Simulation summary

Formula; Symmetry; System; Theory; Remark; Result
amorphous SiO2 film on amorphous InGaZnO4; -; "O atom (bonded to 1 H at 0.97 Å, 1 Zn at 2.14 Å and 2 In at 2.24 to 2.34 Å; bonded to the added H; 2.3 Å into the amorphous InGaZnO4 from the interface) at a Ga vacancy with added H (charge +1; spin moment 1 μB; 2.8 Å into the amorphous InGaZnO4 from the interface) in a stack"; HSE06 ΔSCF; "atoms' shifts narrowly missed their lab check; one small model of the interface; the mean of any spin-split line; includes a wider rearrangement of the stack"; O 1s BE shift vs. the same atom without the defect 1.34 eV
m-HfO2(001) on a-SiO2; -; "O atom (bonded to 2 Hf at 2.05 to 2.09 Å and 1 La at 2.25 Å; bonded to the added La; 2.0 Å into the monoclinic HfO2 from the interface) at an O vacancy with 2 La in place of 2 Hf beside it (charge 0; 0.9 Å into the monoclinic HfO2 from the interface) in a stack"; PBEsol ΔSCF on HSE06 geometries; "atoms' shifts narrowly missed their lab check; one small model of the interface; includes a wider rearrangement of the stack"; "O 1s core-level shift (CLS) referenced to the mean binding energy within the m-HfO2 in the absence of the defect -0.39 eV; initial-state contribution to the O 1s core-level shift relative to the average line inside defect-free monoclinic HfO2 -0.39 eV; O 1s core-level shift due to final-state effects, taking as reference the mean line inside the defect-free monoclinic HfO2 layer 0.00 eV"
InGaZnO4; P2/m; Sn on Ga's site, Ga and Zn ordered in rows, charge +1, atom: O with 1 Ga at 1.91 Å, 1 Sn at 1.99 Å and 2 Zn at 2.01 to 2.39 Å, 2.0 Å from the defect; HSE06 ΔSCF on r2SCAN geometries; such values missed their lab check; "ΔEB(O 1s) relative to the same site in the perfect lattice 0.78 eV; O 1s binding energy minus its site-averaged value in the defect-free lattice 1.05 eV"
amorphous InGaZnO_x (In/Ga/Zn molar ratio 2/1/3); -; "O atom (of a hydroxyl; neighbours In at 2.17 Å (which has 6 O), In at 2.28 Å (6 O), In at 2.46 Å (4 O); H at 1.051 Å; 1.05 Å from the defect) at interstitial H (charge -1; as a hydroxyl; nearest metals Zn at 2.4 Å, Zn at 2.5 Å, In at 2.6 Å, In at 2.6 Å and In at 2.7 Å)"; HSE06 ΔSCF on r2SCAN geometries; "a learned potential made the glass; metals trap two of the electrons, and in HSE06 such forms are almost never as stable as charge +1; includes a lasting rearrangement of the glass; without the cell's charged background, about 0.2 eV higher per unit of positive charge"; O 1s core-level shift (CLS) from the mean O binding energy in the pristine film 0.41 eV
amorphous indium-gallium oxide (3:1 In:Ga); -; "O atom (of a hydroxyl; neighbours In at 2.17 Å (which has 5 O), In at 2.32 Å (6 O), In at 2.37 Å (6 O); H at 0.978 Å; 0.98 Å from the defect) at interstitial H (charge -1; as a hydroxyl; nearest metals In at 2.6 Å, In at 2.7 Å, In at 2.8 Å, In at 2.9 Å and In at 3.1 Å)"; LAK ΔSCF on r2SCAN geometries; "a learned potential made the glass; it may ionize in a larger cell; metals trap two of the electrons, and in HSE06 such forms are almost never as stable as charge +1; without the cell's charged background, about 0.2 eV higher per unit of positive charge"; O 1s core-level shift (CLS) from the mean O binding energy in the pristine film 1.86 eV
monoclinic HfO2; P2_1/c, no. 14; complex formed by a native oxygen interstitial and titanium substituting for hafnium, charge +2, atom: O with 2 O at 1.46 to 1.49 Å, 1 Ti at 2.20 Å and 1 Hf at 2.70 Å, part of the defect; HSE06 ΔSCF on r2SCAN geometries; such values missed their lab check; O 1s binding energy minus its site-averaged value in the defect-free lattice 5.88 eV
Si(110)–SiO2 interface; -; "O atom (bonded to 2 Si at 1.61 Å with an angle of 145°; 3.5 Å from the defect's centre; 5.0 Å into the amorphous SiO2 from the interface) at an O vacancy (charge 0; 3.4 Å into the amorphous SiO2 from the interface) in a stack"; r2SCAN ΔSCF on HSE06 geometries; "atoms' shifts narrowly missed their lab check; one small model of the interface"; O 1s BE shift vs. the same atom without the defect -0.11 eV
monoclinic ZrO2; P2_1/c, no. 14; complex formed by an oxygen vacancy defect and gallium substituting for zirconium, charge -1, on the O site with 3 Zr at 2.05 to 2.16 Å, atom: O with 1 Ga at 2.08 Å and 3 Zr at 2.20 to 2.27 Å, 2.1 Å from the defect; HSE06 ΔSCF on r2SCAN geometries; such values missed their lab check; "ΔEB(O 1s) relative to the same site in the perfect lattice -0.43 eV; O 1s binding energy minus its site-averaged value in the defect-free lattice -0.18 eV"
amorphous Al2O3 film on amorphous InGaZn4O7; -; "O atom (bonded to 1 H at 0.96 Å, 2 Zn at 1.97 to 2.08 Å and 1 In at 2.22 Å; bonded to the added H; 2.9 Å into the amorphous InGaZn4O7 from the interface) at Al on Zn's site with added H (charge +2; 2.2 Å into the amorphous InGaZn4O7 from the interface) in a stack"; r2SCAN ΔSCF on HSE06 geometries; "atoms' shifts narrowly missed their lab check; one small model of the interface; includes a wider rearrangement of the stack"; O 1s BE shift vs. the same atom without the defect 2.45 eV
beta-Ga2O3; C2/m; P on O's site, charge +1, on the O site with 3 Ga at 1.84 to 1.94 Å, atom: O with 1 P at 1.74 Å and 2 Ga at 2.00 Å, 1.7 Å from the defect; HSE06 ΔSCF on r2SCAN geometries; such values missed their lab check; "ΔEB(O 1s) relative to the same site in the perfect lattice 2.27 eV; O 1s binding energy minus its site-averaged value in the defect-free lattice 2.40 eV"
amorphous InGaZnO_x (In/Ga/Zn molar ratio 1/2/1); -; "O atom (neighbours Ga at 1.84 Å (which has 4 O), Ga at 1.89 Å (4 O), In at 2.17 Å (5 O); 2.66 Å from the defect) at an O vacancy (charge 0; the missing O was bonded to 3 Ga; nearest metals Ga at 1.6 Å, Ga at 1.6 Å, Ga at 2.4 Å, Ga at 3.2 Å and Zn at 3.4 Å)"; HSE06 ΔSCF on r2SCAN geometries; "not checked against measurements; a learned potential made the glass"; O 1s core-level shift (CLS) from the mean O binding energy in the pristine film 0.67 eV
amorphous InGaZnO_x (In/Ga/Zn molar ratio 3/1/2); -; "O atom (neighbours Zn at 1.84 Å (which has 4 O), In at 2.10 Å (5 O), In at 2.13 Å (5 O); 3.04 Å from the defect) at an O vacancy holding one H (charge +1; as H on metal; the missing O was bonded to 2 In and 2 Zn; nearest metals Zn at 1.9 Å, In at 2.1 Å, In at 2.9 Å, Zn at 3.1 Å and Ga at 3.1 Å)"; HSE06 ΔSCF on r2SCAN geometries; "not checked against measurements; a learned potential made the glass; without the cell's charged background, about 0.2 eV higher per unit of positive charge"; O 1s core-level shift (CLS) from the mean O binding energy in the pristine film -0.65 eV
single-layer WSe2 with an amorphous HfO2 overlayer; -; "O atom (bonded to 2 Hf at 1.93 to 1.99 Å with an angle of 109°; 0.0 Å from the defect's centre; 1.5 Å into the amorphous HfO2 from the interface) at an O dangling bond (backed by two Hf) (charge -1; 1.5 Å into the amorphous HfO2 from the interface) in a stack"; HSE06 ΔSCF on HSE06+D3(BJ) geometries; "atoms' shifts narrowly missed their lab check; one small model of the interface"; O 1s BE shift vs. the same atom without the defect -2.63 eV
orthorhombic Hf0.5Zr0.5O2(100) slab supported on non-crystalline Al2O3; -; "O atom (bonded to 3 Al at 1.75 to 1.97 Å; 2.4 Å from the defect's centre; 2.4 Å into the amorphous Al2O3 from the interface) at interstitial H (charge -1; 2.3 Å into the amorphous Al2O3 from the interface) in a stack"; PBEsol ΔSCF on HSE06 geometries; "atoms' shifts narrowly missed their lab check; one small model of the interface; the alloy is an ordered stand-in; includes a wider rearrangement of the stack; atoms move off their sites; includes this model's interface dipole"; "core-level O 1s binding-energy shift (relative to the mean line inside the orthorhombic Hf0.5Zr0.5O2 without the defect) -0.52 eV; initial-state part of the O 1s shift (relative to the mean line inside the orthorhombic Hf0.5Zr0.5O2 without the defect) -1.37 eV; core-hole screening contribution to the O 1s BE shift, referenced to the average over interior sites of defect-free o-Hf0.5Zr0.5O2 0.85 eV"
amorphous InGaZnO_x (In/Ga/Zn molar ratio 1/1/4); -; "O atom (of a hydroxyl; neighbours Zn at 2.03 Å (which has 4 O), Zn at 2.05 Å (4 O), Zn at 2.10 Å (4 O); H at 1.003 Å; 1.0 Å from the defect) at interstitial H (charge -1; as a hydroxyl; nearest metals Zn at 2.5 Å, Zn at 2.5 Å, Zn at 2.5 Å, Zn at 2.6 Å and Zn at 3.1 Å)"; r2SCAN ΔSCF; "a learned potential made the glass; metals trap two of the electrons, and in HSE06 such forms are almost never as stable as charge +1; without the cell's charged background, about 0.2 eV higher per unit of positive charge"; O 1s core-level shift (CLS) from the mean O binding energy in the pristine film 1.43 eV
pristine ruthenium (0001) substrate; -; "O atom (in CHO2; bonded to H and C) of reacted HCOOH (split into CHO2 (on Ru) and H (on Ru)), θ = 0.99 nm⁻²"; r2SCAN ΔSCF on r2SCAN+rVV10 geometries; "not checked against measurements; other products may be lower"; "XPS chemical shift of O 1s vs. O bonded to H and C in the free HCOOH molecule, corrected by adding the adsorbate-free surface's work function -2.49 eV; initial-state part of the O 1s shift (relative to O bonded to H and C in gaseous HCOOH, after adding the adsorbate-free surface's work function) 0.53 eV; final-state (screening) part of the O 1s shift (relative to O bonded to H and C in gaseous HCOOH, after adding the adsorbate-free surface's work function) -3.02 eV"
amorphous indium-gallium oxide (1:1 In:Ga); -; O atom (neighbours Ga at 1.82 Å (which has 4 O), In at 2.03 Å (6 O), In at 2.16 Å (6 O)), quenched sample no. 4, free of defects; HSE06 ΔSCF on r2SCAN geometries; "not checked against measurements; a learned potential made the glass"; O 1s core-level shift (CLS) from the mean O binding energy in the pristine film -0.08 eV
a-SiO2 (4.1 OH/nm²); -; "O atom (in C2F3O2; bonded to C, and to Si of the surface) of the adsorbed product of the step OH* + CF3COOH → O2CCF3* + H2O, θ = 0.69 nm⁻²"; r2SCAN ΔSCF on r2SCAN+rVV10 geometries; "not checked against measurements; one small patch, and a learned potential made the glass; the surface is metastable, as it has a lower form; the product may have lower forms"; "chemical shift ΔEb of the oxygen 1s binding energy relative to oxygen bonded to carbon in CF3COOH vapour 0.35 eV; initial-state contribution to the oxygen 1s chemical shift from oxygen bonded to carbon in CF3COOH vapour 1.40 eV; final-state effect on the O 1s core-electron binding energy shift from O bonded to C in gaseous CF3COOH -1.05 eV"
amorphous HfO2 capacitor with TiN(001) electrodes and 5.2 excess O atoms per nm²; -; "O atom (bonded to 2 Ti at 1.85 to 2.08 Å and 1 Hf at 2.06 Å; 2.4 Å from the defect's centre; 1.5 Å outside the electrode's outer plane) at interstitial F (2.5 Å into the amorphous HfO2 from the electrode's outer plane) in a stack"; LAK ΔSCF on r2SCAN geometries; "atoms' shifts narrowly missed their lab check; one small model of the interface; the stack has a lower, rebuilt form; includes a wider rearrangement of the stack; atoms move off their sites"; O 1s BE shift vs. the same atom without the defect -0.81 eV
clean (110)-oriented RuAl surface; -; O atom (bonded to 2 Al and 2 Ru of the surface) of reacted NO (split into N (on Al and Ru) and O (on Al and Ru)), θ = 1.00 nm⁻²; PBEsol ΔSCF on r2SCAN+rVV10 geometries; "not checked against measurements; other products may be lower"; shift in O 1s core ionisation energy (binding energy plus adsorbate-free surface work function) relative to oxygen attached to 2 H in H2O gas -5.30 eV
amorphous InGaZnO_x (In/Ga/Zn molar ratio 1/1/2); -; "O atom (neighbours Zn at 1.88 Å (which has 3 O), In at 2.12 Å (5 O), In at 2.19 Å (5 O); 2.44 Å from the defect) at an O vacancy (charge +2; the missing O was bonded to 1 In and 3 Zn; nearest metals In at 2.1 Å, Zn at 2.3 Å, Zn at 2.5 Å, Zn at 2.8 Å and Ga at 3.4 Å)"; LAK ΔSCF on r2SCAN geometries; "not checked against measurements; a learned potential made the glass; without the cell's charged background, about 0.2 eV higher per unit of positive charge"; O 1s core-level shift (CLS) from the mean O binding energy in the pristine film -0.16 eV
a-Al2O3 (7.2 OH/nm²); -; O atom (bonded to C and Si, and to Al of the surface) of intact adsorbed SiMe3(OEt), θ = 0.90 nm⁻²; PBEsol ΔSCF on r2SCAN+rVV10 geometries; "not checked against measurements; one small patch, and a learned potential made the glass; the surface is metastable, as it has a lower form"; core-level O 1s binding-energy shift (relative to O bonded to C and Si in gaseous SiMe3(OEt)) 0.97 eV
ordered Hf0.5Zr0.5O2; Pc, no. 7; complex formed by a native oxygen interstitial and interstitial hydrogen, polar orthorhombic phase, Hf and Zr in alternate (001) planes, charge +1, on the O site with 2 Zr at 2.04 to 2.16 Å and 1 Hf at 2.13 Å, atom: O with 1 O at 1.45 Å, 2 Hf at 2.10 to 2.74 Å and 2 Zr at 2.18 to 2.75 Å, bonded to the defect's own O; r2SCAN ΔSCF; such values missed their lab check; "ΔEB(O 1s) relative to the same site in the perfect lattice 2.65 eV; O 1s binding energy minus its site-averaged value in the defect-free lattice 2.43 eV; initial-state component of the oxygen 1s XPS chemical shift, referenced to the same crystallographic site in the defect-free host 2.43 eV; final-state relaxation contribution to the O 1s BE shift from the perfect-lattice value at the same site 0.22 eV"
amorphous InGaZnO_x (In/Ga/Zn molar ratio 4/1/1); -; "O atom (neighbours Ga at 1.82 Å (which has 4 O), Zn at 1.85 Å (4 O), In at 2.22 Å (4 O); 3.37 Å from the defect) at an O vacancy (charge 0; the missing O was bonded to 3 In and 1 Ga; nearest metals Ga at 1.5 Å, In at 1.8 Å, In at 2.3 Å, In at 2.8 Å and In at 3.8 Å)"; r2SCAN ΔSCF; "not checked against measurements; a learned potential made the glass"; O 1s core-level shift (CLS) from the mean O binding energy in the pristine film 0.15 eV
pristine cobalt (0001) substrate; -; "O atom (bonded to C, and to Co of the surface; one of 3 alike) of intact adsorbed Mo(CO)6, θ = 1.19 nm⁻²"; r2SCAN ΔSCF on r2SCAN+rVV10 geometries; "not checked against measurements; at best metastable, as a reacted form is lower"; "O 1s XPS chemical shift (work function of the adsorbate-free surface added) from O bound to C in gas-phase molybdenum hexacarbonyl -3.99 eV; initial-state part of the O 1s shift (relative to O bonded to C in gaseous hexacarbonylmolybdenum, after adding the adsorbate-free surface's work function) -0.82 eV; final-state (screening) part of the O 1s shift (relative to O bonded to C in gaseous hexacarbonylmolybdenum, after adding the adsorbate-free surface's work function) -3.17 eV"
clean (100)-oriented TiN surface; -; O atom (bonded to C, and to Ti of the surface) of intact adsorbed butanal, θ = 0.86 nm⁻²; r2SCAN ΔSCF on r2SCAN+rVV10 geometries; not checked against measurements; "core-level O 1s binding-energy shift (relative to O bonded to C in gaseous butanal, after adding the adsorbate-free surface's work function) -4.96 eV; initial-state part of the O 1s shift (relative to O bonded to C in gaseous butanal, after adding the adsorbate-free surface's work function) -1.26 eV; final-state (screening) part of the O 1s shift (relative to O bonded to C in gaseous butanal, after adding the adsorbate-free surface's work function) -3.70 eV"
bare Cu(111); -; "O atom (in CO; bonded to C) of the adsorbed product of the step Mo(CO)6 → Mo(CO)5* + CO*, coverage 1.14 per nm²"; r2SCAN ΔSCF on r2SCAN+rVV10 geometries; "not checked against measurements; the product may have lower forms"; "O 1s XPS chemical shift (work function of the adsorbate-free surface added) from O bound to C in gas-phase molybdenum hexacarbonyl -3.59 eV; initial-state part of the O 1s shift (relative to O bonded to C in gaseous hexacarbonylmolybdenum, after adding the adsorbate-free surface's work function) -0.39 eV; final-state (screening) part of the O 1s shift (relative to O bonded to C in gaseous hexacarbonylmolybdenum, after adding the adsorbate-free surface's work function) -3.20 eV"
amorphous indium-gallium oxide (1:2 In:Ga); -; "O atom (neighbours Ga at 2.02 Å (which has 5 O), In at 2.07 Å (5 O), In at 2.11 Å (5 O), Ga at 2.20 Å (5 O); 2.73 Å from the defect) at an O vacancy (charge 0; the missing O was bonded to 2 In and 2 Ga; nearest metals Ga at 1.5 Å, In at 1.9 Å, In at 2.3 Å, Ga at 2.5 Å and Ga at 3.4 Å)"; r2SCAN ΔSCF; "not checked against measurements; a learned potential made the glass"; O 1s core-level shift (CLS) from the mean O binding energy in the pristine film -0.45 eV
HfO2/SiO2/Si(001) stack with Al doping in the dielectric; -; "O atom (bonded to 2 Si at 1.59 to 1.66 Å with an angle of 150°; 3.3 Å from the defect's centre; 1.0 Å into the amorphous SiO2 from the Si/SiO2 interface at the channel's upper face) at a Si dangling bond (backed by three Si) (charge -1; 0.3 Å into the Si from the Si/SiO2 interface at the channel's upper face) in a stack"; HSE06 ΔSCF; "atoms' shifts narrowly missed their lab check; one small model of the interface"; O 1s BE shift vs. the same atom without the defect -0.54 eV
amorphous InGaZnO_x (In/Ga/Zn molar ratio 4/2/3); -; "O atom (of a hydroxyl; neighbours Ga at 1.93 Å (which has 4 O), In at 2.28 Å (6 O); H at 1.010 Å; 1.01 Å from the defect) at interstitial H (charge +1; as a hydroxyl; nearest metals Ga at 2.4 Å, In at 2.7 Å, Ga at 2.8 Å, In at 2.8 Å and In at 2.8 Å)"; HSE06 ΔSCF on r2SCAN geometries; "a learned potential made the glass; without the cell's charged background, about 0.2 eV higher per unit of positive charge"; O 1s core-level shift (CLS) from the mean O binding energy in the pristine film 1.51 eV
p(2×2)-O/Ir(111) (0.25 ML, fcc hollow); -; "O atom (in C5MoO5; bonded to C; O-C 1.15 Å; one of 2 alike) of reacted Mo(CO)6 (split into C5MoO5 (on Ir and O) and CO (on Ir)), θ = 0.98 nm⁻²"; PBEsol ΔSCF on r2SCAN+rVV10 geometries; "not checked against measurements; other products may be lower"; O 1s XPS chemical shift (work function of the adsorbate-free surface added) from O bound to C in gas-phase molybdenum hexacarbonyl -2.22 eV
orthorhombic Hf0.5Zr0.5O2(100) slab supported on non-crystalline SiO2; -; "O atom (bonded to 2 Hf at 2.06 to 2.11 Å and 1 Zr at 2.14 Å; 2.7 Å from the defect's centre; 5.7 Å into the orthorhombic Hf0.5Zr0.5O2 from the interface) at an O vacancy (charge +1; spin moment 1 μB; 3.0 Å into the orthorhombic Hf0.5Zr0.5O2 from the interface) in a stack"; HSE06 ΔSCF; "atoms' shifts narrowly missed their lab check; one small model of the interface; the alloy is an ordered stand-in; the mean of any spin-split line"; O 1s BE shift vs. the same atom without the defect 0.16 eV